Simulation summary

- an isolated pair of neutral Zn atoms, lowest electronic state found, spin-unrestricted: scalar-relativistic MP2 (remark: less sure, as one determinant describes the pair poorly; unlike r2SCAN's) excess of α over β electrons at an interatomic distance of 0.9 Å 4
- isolated Be⁰–Rb⁰ atom pair, unrestricted formalism, lowest electronic state obtained: scalar-relativistic ωB97M-V (remark: unlike r2SCAN's) excess of α over β electrons at an interatomic distance of 1.6 Å 1, excess of α over β electrons at an interatomic distance of 1.8 Å 1
- isolated Ti⁰–Cs⁰ atom pair, unrestricted formalism, lowest electronic state obtained: scalar-relativistic ωB97M-V (remark: unlike r2SCAN's) excess of α over β electrons at an interatomic distance of 0.4 Å 3, excess of α over β electrons at an interatomic distance of 1.5 Å 3
- isolated N⁰–Rb⁰ atom pair, unrestricted formalism, lowest electronic state obtained: scalar-relativistic r2SCAN excess of α over β electrons at an interatomic distance of 0.6 Å 0.00, excess of α over β electrons at an interatomic distance of 0.7 Å 0.00, excess of α over β electrons at an interatomic distance of 0.8 Å 0.00, excess of α over β electrons at an interatomic distance of 0.9 Å 0.00, excess of α over β electrons at an interatomic distance of 1 Å 0.00, excess of α over β electrons at an interatomic distance of 1.1 Å 0.00
- an isolated pair of neutral Si and Ta atoms, lowest electronic state found, spin-unrestricted: scalar-relativistic MP2 (remark: less sure, as one determinant describes the pair poorly; unlike r2SCAN's) excess of α over β electrons at an interatomic distance of 1.8 Å 1
- isolated Ge⁰–Rh⁰ atom pair, unrestricted formalism, lowest electronic state obtained: scalar-relativistic MP2 (remark: unlike r2SCAN's) excess of α over β electrons at an interatomic distance of 1 Å 1
- pair of neutral Sr atoms in vacuum, unrestricted formalism, lowest electronic state obtained: scalar-relativistic r2SCAN excess of α over β electrons at an interatomic distance of 0.35 Å 0.00, excess of α over β electrons at an interatomic distance of 0.4 Å 0.00, excess of α over β electrons at an interatomic distance of 0.45 Å 0.00, excess of α over β electrons at an interatomic distance of 0.5 Å 2, excess of α over β electrons at an interatomic distance of 0.6 Å 0.00, excess of α over β electrons at an interatomic distance of 0.7 Å 0.00
- isolated B⁰–Rb⁰ atom pair, unrestricted formalism, lowest electronic state obtained: scalar-relativistic MP2 (remark: unlike r2SCAN's) excess of α over β electrons at an interatomic distance of 0.125 Å 2, excess of α over β electrons at an interatomic distance of 0.15 Å 2, excess of α over β electrons at an interatomic distance of 0.2 Å 0.00, excess of α over β electrons at an interatomic distance of 0.25 Å 0.00, excess of α over β electrons at an interatomic distance of 0.3 Å 0.00
- isolated Cr⁰–Xe⁰ atom pair, unrestricted formalism, lowest electronic state obtained: scalar-relativistic r2SCAN excess of α over β electrons at an interatomic distance of 0.7 Å 0.00, excess of α over β electrons at an interatomic distance of 0.8 Å 0.00, excess of α over β electrons at an interatomic distance of 0.9 Å 0.00, excess of α over β electrons at an interatomic distance of 1 Å 2, excess of α over β electrons at an interatomic distance of 1.1 Å 2, excess of α over β electrons at an interatomic distance of 1.2 Å 4
- an isolated pair of neutral Ni and Tc atoms, lowest electronic state found, spin-unrestricted: scalar-relativistic PBE0 (remark: unlike r2SCAN's) excess of α over β electrons at an interatomic distance of 1 Å 1, excess of α over β electrons at an interatomic distance of 1.3 Å 1
- isolated Sn⁰–Lu⁰ atom pair, unrestricted formalism, lowest electronic state obtained: scalar-relativistic MP2 (remark: unlike r2SCAN's) excess of α over β electrons at an interatomic distance of 2.4 Å 3
- pair of neutral Be atoms in vacuum, unrestricted formalism, lowest electronic state obtained: scalar-relativistic r2SCAN excess of α over β electrons at an interatomic distance of 0.25 Å 2, excess of α over β electrons at an interatomic distance of 0.3 Å 2, excess of α over β electrons at an interatomic distance of 0.35 Å 2, excess of α over β electrons at an interatomic distance of 0.4 Å 2, excess of α over β electrons at an interatomic distance of 0.45 Å 2, excess of α over β electrons at an interatomic distance of 0.5 Å 2
- isolated W⁰–Pb⁰ atom pair, unrestricted formalism, lowest electronic state obtained: scalar-relativistic CCSD(T) (remark: less sure, as one determinant describes the pair poorly; unlike r2SCAN's) excess of α over β electrons at an interatomic distance of 2 Å 2
- an isolated pair of neutral C and Ni atoms, lowest electronic state found, spin-unrestricted: scalar-relativistic r2SCAN excess of α over β electrons at an interatomic distance of 0.1 Å 2, excess of α over β electrons at an interatomic distance of 0.125 Å 2, excess of α over β electrons at an interatomic distance of 0.15 Å 2, excess of α over β electrons at an interatomic distance of 0.2 Å 2, excess of α over β electrons at an interatomic distance of 0.25 Å 2, excess of α over β electrons at an interatomic distance of 0.3 Å 2
- isolated Be⁰–Zr⁰ atom pair, unrestricted formalism, lowest electronic state obtained: scalar-relativistic CCSD(T) (remark: unlike r2SCAN's) excess of α over β electrons at an interatomic distance of 0.2 Å 2, excess of α over β electrons at an interatomic distance of 0.4 Å 0.00, excess of α over β electrons at an interatomic distance of 1.8 Å 0.00
- an isolated pair of neutral C and O atoms, lowest electronic state found, spin-unrestricted: scalar-relativistic r2SCAN excess of α over β electrons at an interatomic distance of 0.25 Å 2, excess of α over β electrons at an interatomic distance of 0.3 Å 2, excess of α over β electrons at an interatomic distance of 0.45 Å 0.00, excess of α over β electrons at an interatomic distance of 0.5 Å 0.00, excess of α over β electrons at an interatomic distance of 0.6 Å 0.00, excess of α over β electrons at an interatomic distance of 0.7 Å 0.00
- isolated Si⁰–Cr⁰ atom pair, unrestricted formalism, lowest electronic state obtained: scalar-relativistic MP2 (remark: unlike r2SCAN's) excess of α over β electrons at an interatomic distance of 0.3 Å 0.00, excess of α over β electrons at an interatomic distance of 0.8 Å 2, excess of α over β electrons at an interatomic distance of 0.9 Å 0.00, excess of α over β electrons at an interatomic distance of 1.1 Å 2, excess of α over β electrons at an interatomic distance of 1.6 Å 2
- isolated Br⁰–In⁰ atom pair, unrestricted formalism, lowest electronic state obtained: scalar-relativistic ωB97M-V (remark: unlike r2SCAN's) excess of α over β electrons at an interatomic distance of 0.6 Å 0.00
- isolated Sc⁰–Cs⁰ atom pair, unrestricted formalism, lowest electronic state obtained: scalar-relativistic MP2 (remark: unlike r2SCAN's) excess of α over β electrons at an interatomic distance of 1 Å 2, excess of α over β electrons at an interatomic distance of 1.4 Å 2
- an isolated pair of neutral Na and Mn atoms, lowest electronic state found, spin-unrestricted: scalar-relativistic CCSD(T) (remark: unlike r2SCAN's) excess of α over β electrons at an interatomic distance of 0.3 Å 0.00, excess of α over β electrons at an interatomic distance of 2 Å 6, excess of α over β electrons at an interatomic distance of 2.2 Å 6, excess of α over β electrons at an interatomic distance of 2.4 Å 6
- an isolated pair of neutral Cu and Rb atoms, lowest electronic state found, spin-unrestricted: scalar-relativistic r2SCAN excess of α over β electrons at an interatomic distance of 2 Å 0.00, excess of α over β electrons at an interatomic distance of 2.2 Å 0.00, excess of α over β electrons at an interatomic distance of 2.4 Å 0.00
- isolated Si⁰–P⁰ atom pair, unrestricted formalism, lowest electronic state obtained: scalar-relativistic Hartree-Fock (remark: unlike r2SCAN's) excess of α over β electrons at an interatomic distance of 0.3 Å 3
- isolated Se⁰–Ta⁰ atom pair, unrestricted formalism, lowest electronic state obtained: scalar-relativistic r2SCAN (remark: spin-contaminated, so the true ground state's may differ) excess of α over β electrons at an interatomic distance of 1.5 Å 1, excess of α over β electrons at an interatomic distance of 1.6 Å 1, excess of α over β electrons at an interatomic distance of 1.8 Å 1, excess of α over β electrons at an interatomic distance of 2 Å 1
- isolated Ar⁰–Rb⁰ atom pair, unrestricted formalism, lowest electronic state obtained: scalar-relativistic r2SCAN (remark: spin-contaminated, so the true ground state's may differ) excess of α over β electrons at an interatomic distance of 1.3 Å 1